First-principles data

Formula	Symmetry	Case	Method	Remark	Energy of substitution [eV]
La₂Pt₂Ge₃ (lanthanum platinum germanide)	P2₁/m	Ca at the La position (Ca_La) (9-fold site), 1 in every 8 substituted	r²SCAN+SOC	doubtful: it includes the strain energy of another functional's geometry	0.9
C14 YbOs₂	-	Ta at the Yb position (Ta_Yb), 1 in every 12 substituted	r2SCAN	doubtful	0.7